Calculated properties

Q: What does PW6B95-D3(BJ)//ωB97X-D3(BJ) give for an intermediate of the gas-phase ligand exchange Rh(C2H4)2(acac) + AlH3 → RhH(C2H4)2 + AlH2(acac) (singlet, with both the old and the new bonds; acac: acetylacetonate) (remark: not checked against measurements)?
A: The enthalpy change from the free reactants at 298 K is -154.1 kJ mol⁻¹.

Q: What does r²SCAN-D4//ωB97X-D3(BJ) give for an oxidative-addition intermediate in the homogeneous gas reaction between RhCl(CO) and SiH4 that produces RhH(SiH3)Cl(CO) (triplet, with both the old and the new bonds, off the path) (remark: not checked against measurements)?
A: The enthalpy change from the free reactants at 298 K is -74.1 kJ mol⁻¹.

Task: estimate the r²SCAN-D4//ωB97X-D3(BJ) result for the reactant complex of the gas-phase reaction MoCp2 + SiH3OH → MoH(OSiH3)Cp2 (triplet; second reactant: a molecular model of a lone silanol, in its smallest model; surface modeled: silica) (remark: not checked against measurements).
Answer: enthalpy change from the free reactants at 298 K -29.1 kJ mol⁻¹

Task: estimate the ωB97M-V//ωB97X-D3(BJ) result for the reactant complex of the gas-phase ligand exchange ZrCl4 + SiH(CH3)3 → ZrHCl3 + SiCl(CH3)3 (singlet) (remark: not checked against measurements).
Answer: enthalpy change from the free reactants at 298 K -30.4 kJ mol⁻¹